According to r²SCAN+rVV10, monoclinic KCuMnTe3 in P21/m, No. 11 has a total magnetic moment per atom of 0.54 μB per atom.